## In5CP2N2 (space group C2/m)
v2-sregTM results
reflectance at 589 nm: 34.40 %
refractive index at 589 nm: 3.483
extinction coefficient at 589 nm: 1.068
refractive index at 193 nm: 1.378
extinction coefficient at 193 nm: 1.856

## Ta2Se3S3 (space group Pm)
OFR2 results
remark: doubtful: it includes the strain energy of another functional's geometry
energy of mixing from TaSe3 and TaS3 in the P21/m structure: 9.962 meV/atom

## HfTi4Se8Te2 (space group P-3m1), neutral Te_i defect, 45-atom simulation cell, with respect to the elemental phases
rVV10 results
defect formation energy: 2.3 eV

## L12 MnPt3 (space group Pm-3m), Pb_Mn defect, 1/8 substitution
r²SCAN results
remark: doubtful
density of states within about 0.4 eV of the Fermi level: 0.683 states/eV per atom

## Cu5Al2Si (space group I4/mmm)
GGA-PBEsol results
bulk modulus: 142 GPa

## BaSrAg2Te2F2 (space group P4mm), Y_Sr defect, 1/4 substitution
HSE results
calculated widest gap near the Fermi level: 1.701 eV
calculated gap between filled and empty levels: 0.000 eV

## BaGa5 (space group P6/mmm), (10-10) surface, 7.9 Å film
GGA-PBEsol results
remark: doubtful
density of states within about 0.2 eV of the Fermi level: 0.300 states/eV per atom

## SrCa3Pt2Cu2Al8 (space group Cm)
r²SCAN results
volume: 20 Å³/atom

## HfAuAg (space group P4/nmm), neutral Ag-on-Au antisite, 24-atom cell
optB88-vdW results
density of states within about 0.4 eV of the Fermi level: 0.403 states/eV per atom

## vanadium(III) oxide (space group R-3)
GGA-PBEsol results
lattice constant a: 4.767 Å
lattice constant c: 14.76 Å
density: 5.139 g/cm³
mean distance to the nearest neighbour: 1.958 Å
shortest distance between two atoms: 1.951 Å
experimental value: V2O3 (corundum, R-3c): density 4.87 g/cm³ (given as specific gravity)

## Zr3NbSe8 (space group R-3m)
rev-vdW-DF2 results
energy of formation: -1.2 eV/atom

## La2Au3Ag (space group Fmmm), In substituting for Au (site 1 of 2), 1 in 18
r2SCAN+SOC results
remark: doubtful: it includes the strain energy of another functional's geometry
substitution energy: 0.2 eV